Cu2GeSeTe2 (space group Imm2), (100) surface, 4.2 Å film by PBEsol => surface energy per unit area 0.4 J m⁻²
La3Cu2Zn7 (space group C2/m), (100) surface, 8.8 Å film by r2SCAN => surface energy per unit area 1.0 J m⁻²
tetragonal Zr₅Al₃ (space group I4/mcm, no. 140), (101)-oriented surface, slab thickness = 9.6 Å by PBEsol => surface energy per unit area 1.8 J m⁻²
rhombohedral SrCaNF (space group R3m, no. 160), (112̄0)-oriented surface, slab thickness = 7.2 Å by r2SCAN+SOC => surface energy per unit area 1.1 J m⁻²
tetragonal TiCoNiCu (space group P4mm, no. 99), (110)-oriented surface, slab thickness = 8.4 Å by PET-OMat-S (machine-learned potential) => surface energy per unit area 1.8 J m⁻²
ZrTi2Fe3 (space group P4/mmm), (110) surface, 4.2 Å film by SevenNet-l3i5 (machine-learned potential) => surface energy per unit area 1.7 J m⁻²
tetragonal PtCu₄ (space group I4/mmm, no. 139), (110)-oriented surface, slab thickness = 5.8 Å by PBEsol => surface energy per unit area 2.0 J m⁻²
tetragonal Ti₂Pd₂InBi (space group I4̄2d, no. 122), (110)-oriented surface, slab thickness = 8.8 Å by MS1 (remark: doubtful: it includes the strain energy of another functional's geometry) => surface energy per unit area 1.5 J m⁻²
cubic MgZrIrAl (space group F4̄3m, no. 216), (110)-oriented surface, slab thickness = 9.0 Å by vdW-DF3-opt1 (remark: doubtful: it includes the strain energy of another functional's geometry) => surface energy per unit area 1.7 J m⁻²
hexagonal NbInS₂ (space group P6̄m2, no. 187), (112̄0)-oriented surface, slab thickness = 9.8 Å by r2SCAN => surface energy per unit area 1.1 J m⁻²
orthorhombic Pd₃CuZn (space group Cmcm, no. 63), (110)-oriented surface, slab thickness = 7.9 Å by LDA (remark: doubtful: it includes the strain energy of another functional's geometry) => surface energy per unit area 2.1 J m⁻²
La3PdGa3Ge2 (space group P-62m), (10-10) surface, 18.8 Å film by r2SCAN+SOC (remark: doubtful: it includes the strain energy of another functional's geometry) => surface energy per unit area 0.8 J m⁻²
tetragonal Sr₂Pd₂Ag (space group P4/mbm, no. 127), (100)-oriented surface, slab thickness = 7.4 Å by LDA (remark: doubtful: it includes the strain energy of another functional's geometry) => surface energy per unit area 0.9 J m⁻²
orthorhombic Ag₂S (space group P2₁2₁2₁, no. 19), (001)-oriented surface, slab thickness = 10.6 Å by PET-OMAD-S (machine-learned potential) => surface energy per unit area 0.4 J m⁻²
rhombohedral Pt₃B₂ (space group R3̄c, no. 167), (101̄0)-oriented surface, slab thickness = 5.1 Å by r2SCAN => surface energy per unit area 1.3 J m⁻²
VPd2NiGe2 (space group P21/m), (001) surface, 14.4 Å film by PET-OMat-S (machine-learned potential) => surface energy per unit area 1.6 J m⁻²